Simulation summary

The (101) facet of θ-Al2Cu (5.6 Å thick film) was studied in optB88-vdW, where its γ_surf equals 1.08 J m-2.
The (100) facet of orthorhombic magnesium silicon nitride (10.6 Å thick film) was studied in LDA (remark: doubtful: it includes the strain energy of another functional's geometry), where its γ_surf equals 2.12 J m-2.